With LDA, we obtain for HfZnSi [I4/mmm] a density of 9.82 g/cm³, an energy above competing phases of 60 meV/atom and a states at Fermi level of 0.35 per eV per atom.
With r²SCAN, we obtain for NaV3N4 [P-3m1] a density of 5.12 g/cm³, an energy above competing phases of 186 meV/atom, a cohesive energy of 5.23 eV/atom and a states at Fermi level of 0.29 per eV per atom.
With r2SCAN+rVV10, we obtain for PoS [P42/mmc] a density of 6.35 g/cm³, an energy above competing phases of 71 meV/atom, a cohesive energy of 2.70 eV/atom and a states at Fermi level of 0.26 per eV per atom.
With r2SCAN+rVV10, we obtain for MgHf₂N₃F [R-3m] a density of 9.21 g/cm³, an energy above competing phases of 110 meV/atom and a cohesive energy of 6.54 eV/atom.